Computed values

## IrPtCu2 (R-3m)
r²SCAN results
Ir 5d orbital occupancy per atom: 8.0
occupied Ir 5d band center relative to the Fermi level: -3.23 eV
Pt 5d orbital occupancy per atom: 9.1
occupied Pt 5d band center relative to the Fermi level: -3.62 eV
Cu 3d orbital occupancy per atom: 9.7
occupied Cu 3d band center relative to the Fermi level: -2.61 eV

## LiBi(CO3)2 (R-3)
r²SCAN results
Bi 6s orbital occupancy per atom: 1.9
VBM-referenced center of mass of the occupied Bi 6s partial DOS: -8.50 eV
Bi 6p orbital occupancy per atom: 1.2
VBM-referenced center of mass of the occupied Bi 6p partial DOS: -4.68 eV
C 2p orbital occupancy per atom: 1.4
VBM-referenced center of mass of the occupied C 2p partial DOS: -6.24 eV

## C12H9CdN3O4 (P-1)
r²SCAN+rVV10 results
N 2p orbital occupancy per atom: 3.3
VBM-referenced center of mass of the occupied N 2p partial DOS: -4.54 eV
H 1s orbital occupancy per atom: 0.7
VBM-referenced center of mass of the occupied H 1s partial DOS: -5.71 eV

## Ag3Pb2PaSe6 (C2/m)
r²SCAN+rVV10 results
Pa 5f orbital occupancy per atom: 1.7
VBM-referenced center of mass of the occupied Pa 5f partial DOS: -1.41 eV
Se 4p orbital occupancy per atom: 4.6
VBM-referenced center of mass of the occupied Se 4p partial DOS: -2.77 eV

## CeNiZn2 (Cmcm)
r²SCAN results
Ce 5d orbital occupancy per atom: 3.1
occupied Ce 5d band center relative to the Fermi level: -2.60 eV
Ce 4f orbital occupancy per atom: 1.2
occupied Ce 4f band center relative to the Fermi level: -0.64 eV
Ni 3d orbital occupancy per atom: 8.9
occupied Ni 3d band center relative to the Fermi level: -2.21 eV

## CaFeAl11 (C2/m)
r²SCAN results
Fe 3d orbital occupancy per atom: 7.0
occupied Fe 3d band center relative to the Fermi level: -2.24 eV
Al 3p orbital occupancy per atom: 2.2
occupied Al 3p band center relative to the Fermi level: -4.22 eV

## Y2Fe2Ni15 (R-3m)
r²SCAN results
Y 4d orbital occupancy per atom: 2.3
occupied Y 4d band center relative to the Fermi level: -2.87 eV
Fe 3d orbital occupancy per atom: 6.6
occupied Fe 3d band center relative to the Fermi level: -3.27 eV
Ni 3d orbital occupancy per atom: 8.8
occupied Ni 3d band center relative to the Fermi level: -2.19 eV

## C5H6ClNO5 (P-1)
r²SCAN+rVV10 results
C 2p orbital occupancy per atom: 2.8
VBM-referenced center of mass of the occupied C 2p partial DOS: -5.20 eV
H 1s orbital occupancy per atom: 0.6
VBM-referenced center of mass of the occupied H 1s partial DOS: -6.67 eV
O 2p orbital occupancy per atom: 4.7
VBM-referenced center of mass of the occupied O 2p partial DOS: -3.67 eV

## CuClF10 (P2_1/c)
r²SCAN+rVV10 results
Cu 3d orbital occupancy per atom: 8.8
VBM-referenced center of mass of the occupied Cu 3d partial DOS: -2.24 eV
Cl 3p orbital occupancy per atom: 1.7
VBM-referenced center of mass of the occupied Cl 3p partial DOS: -11.59 eV
F 2p orbital occupancy per atom: 5.3
VBM-referenced center of mass of the occupied F 2p partial DOS: -4.14 eV

## C11H15Cl2NO6 (P-1)
r²SCAN+rVV10 results
C 2p orbital occupancy per atom: 2.5
VBM-referenced center of mass of the occupied C 2p partial DOS: -5.94 eV
H 1s orbital occupancy per atom: 0.6
VBM-referenced center of mass of the occupied H 1s partial DOS: -5.90 eV
O 2p orbital occupancy per atom: 4.5
VBM-referenced center of mass of the occupied O 2p partial DOS: -4.23 eV

## Mn2Pd9As (P4/mmm)
r²SCAN results
Mn 3d orbital occupancy per atom: 5.4
occupied Mn 3d band center relative to the Fermi level: -2.93 eV
Pd 4d orbital occupancy per atom: 9.3
occupied Pd 4d band center relative to the Fermi level: -2.75 eV
As 4s orbital occupancy per atom: 1.7
occupied As 4s band center relative to the Fermi level: -11.27 eV

## Cu9Ta16O48 (Fmmm)
r²SCAN+U results
Cu 3d orbital occupancy per atom: 9.3
occupied Cu 3d band center relative to the Fermi level: -4.47 eV
Ta 5d orbital occupancy per atom: 2.3
occupied Ta 5d band center relative to the Fermi level: -5.98 eV
O 2p orbital occupancy per atom: 4.9
occupied O 2p band center relative to the Fermi level: -4.72 eV

## SrBiSb (P21/m)
r²SCAN+rVV10 results
Bi 6s orbital occupancy per atom: 1.9
occupied Bi 6s band center relative to the Fermi level: -10.88 eV
Bi 6p orbital occupancy per atom: 3.6
occupied Bi 6p band center relative to the Fermi level: -2.42 eV
Sb 5s orbital occupancy per atom: 1.8
occupied Sb 5s band center relative to the Fermi level: -9.55 eV

## RbNaRuO3 (C2/c)
r²SCAN results
Rb 4p orbital occupancy per atom: 5.9
VBM-referenced center of mass of the occupied Rb 4p partial DOS: -11.77 eV
Ru 4d orbital occupancy per atom: 6.1
VBM-referenced center of mass of the occupied Ru 4d partial DOS: -3.76 eV
O 2p orbital occupancy per atom: 5.0
VBM-referenced center of mass of the occupied O 2p partial DOS: -4.88 eV

## Mg2Cu5Zn5 (Pmmm)
r²SCAN results
Cu 3d orbital occupancy per atom: 9.8
occupied Cu 3d band center relative to the Fermi level: -3.27 eV
Zn 3d orbital occupancy per atom: 10
occupied Zn 3d band center relative to the Fermi level: -7.71 eV

## La8Sn5As (I-4)
r²SCAN results
La 5d orbital occupancy per atom: 2.0
occupied La 5d band center relative to the Fermi level: -1.94 eV
La 4f orbital occupancy per atom: 0.1
occupied La 4f band center relative to the Fermi level: -1.36 eV
Sn 5s orbital occupancy per atom: 1.4
occupied Sn 5s band center relative to the Fermi level: -6.98 eV